Computed values

* YF3 (010) on top of Mo (110): r²SCAN+rVV10 (remark: an idealized interface; this method failed its lab check) relaxed-ion interfacial 1/C 0.2 m²/F, ΔEOT (relaxed ions) 0.1 Å
* YScO3 (110) on top of 1L-MoS2: r²SCAN+rVV10 (remark: an idealized interface; this method failed its lab check) relaxed-ion interfacial 1/C 5.2 m²/F, ΔEOT (relaxed ions) 1.8 Å
* La2Hf2O7 (110) on top of Ir (110): r²SCAN+rVV10 (remark: an idealized interface; this method failed its lab check) relaxed-ion interfacial 1/C 2.5 m²/F, ΔEOT (relaxed ions) 0.9 Å
* cubic C (100) on top of Ir (100), which rearranged: r²SCAN+rVV10 (remark: an idealized interface; this method failed its lab check) relaxed-ion interfacial 1/C -2.4 m²/F, ΔEOT (relaxed ions) -0.8 Å
* monoclinic ZrO2 (11-1) on top of Ta (100): r²SCAN+rVV10 (remark: an idealized interface; this method failed its lab check) relaxed-ion interfacial 1/C -0.5 m²/F, ΔEOT (relaxed ions) -0.2 Å
* Pm-3m LaAlO3(110) on Fm-3m TaC(100): r²SCAN+rVV10 (remark: an idealized interface; this method failed its lab check) relaxed-ion interfacial 1/C -0.1 m²/F, ΔEOT (relaxed ions) 0.0 Å
* LaScO3 (100) on top of Pd (110): r²SCAN+rVV10 (remark: an idealized interface; this method failed its lab check) relaxed-ion interfacial 1/C 0.6 m²/F, ΔEOT (relaxed ions) 0.2 Å
* rhombohedral Al2O3 (0001) on top of 1L-InSe: r²SCAN+rVV10 (remark: an idealized interface; this method failed its lab check) relaxed-ion interfacial 1/C -0.2 m²/F, ΔEOT (relaxed ions) -0.1 Å
* P42/mnm TiO2(101) on P63/mmc Ru(0001): r²SCAN+rVV10 (remark: it rests on a soft mode; an idealized interface; this method failed its lab check) relaxed-ion interfacial 1/C -0.8 m²/F, ΔEOT (relaxed ions) -0.3 Å
* AlF3 (10-14) on top of Al (110): r²SCAN+rVV10 (remark: an idealized interface; this method failed its lab check) relaxed-ion interfacial 1/C -0.7 m²/F, ΔEOT (relaxed ions) -0.2 Å
* I41/amd ZrSiO4(110) on Fm-3m TiN(100): r²SCAN+rVV10 (remark: an idealized interface; this method failed its lab check) relaxed-ion interfacial 1/C -0.4 m²/F, ΔEOT (relaxed ions) -0.1 Å
* CaF2 (110) on top of TiN (100): r²SCAN+rVV10 (remark: an idealized interface; this method failed its lab check) relaxed-ion interfacial 1/C -1.1 m²/F, ΔEOT (relaxed ions) -0.4 Å
* YOF (0001) on top of NiSi2 (111): r²SCAN+rVV10 (remark: an idealized interface; this method failed its lab check) relaxed-ion interfacial 1/C 1.2 m²/F, ΔEOT (relaxed ions) 0.4 Å
* MgF2 (100) on top of 1L-WS2: r²SCAN+rVV10 (remark: an idealized interface; this method failed its lab check) relaxed-ion interfacial 1/C 11.1 m²/F, ΔEOT (relaxed ions) 3.8 Å
* Pnma LaScO3(001) on Fm-3m Ag(110): r²SCAN+rVV10 (remark: an idealized interface; this method failed its lab check) relaxed-ion interfacial 1/C 0.8 m²/F, ΔEOT (relaxed ions) 0.3 Å
* R-3c LaAlO3(11-20), distorted by relaxation, on Pm-3m RuAl(110): r²SCAN+rVV10 (remark: an idealized interface; this method failed its lab check) relaxed-ion interfacial 1/C 0.4 m²/F, ΔEOT (relaxed ions) 0.1 Å
* CaZrO3 (010) on top of Au (100): r²SCAN+rVV10 (remark: it rests on a soft mode; an idealized interface; this method failed its lab check) relaxed-ion interfacial 1/C 0.3 m²/F, ΔEOT (relaxed ions) 0.1 Å
* P4/nmm LaOF(001) on Fm-3m TaC(100): r²SCAN+rVV10 (remark: an idealized interface; this method failed its lab check) relaxed-ion interfacial 1/C 0.7 m²/F, ΔEOT (relaxed ions) 0.3 Å
* P63/m Si3N4(10-10) on P-6m2 WC(10-11): r²SCAN+rVV10 (remark: an idealized interface; this method failed its lab check) relaxed-ion interfacial 1/C -0.9 m²/F, ΔEOT (relaxed ions) -0.3 Å
* rhombohedral Ga2O3 (0001) on top of Pt (111): r²SCAN+rVV10 (remark: an idealized interface; this method failed its lab check) relaxed-ion interfacial 1/C -1.8 m²/F, ΔEOT (relaxed ions) -0.6 Å
* cubic ZrO2 (111) (distorted by relaxation) on top of TaC (100): r²SCAN+rVV10 (remark: it rests on a soft mode; an idealized interface; this method failed its lab check) relaxed-ion interfacial 1/C -0.1 m²/F, ΔEOT (relaxed ions) 0.0 Å
* P41212 TeO2(100) on Fm-3m Ni(100): r²SCAN+rVV10 (remark: an idealized interface; this method failed its lab check) relaxed-ion interfacial 1/C -0.7 m²/F, ΔEOT (relaxed ions) -0.2 Å
* Zr3GeO8 (001) on top of Mo (100): r²SCAN+rVV10 (remark: an idealized interface; this method failed its lab check) relaxed-ion interfacial 1/C -0.1 m²/F, ΔEOT (relaxed ions) 0.0 Å
* AlGaN2 (100) on top of MoN (11-20): r²SCAN+rVV10 (remark: an idealized interface; this method failed its lab check) relaxed-ion interfacial 1/C -0.3 m²/F, ΔEOT (relaxed ions) -0.1 Å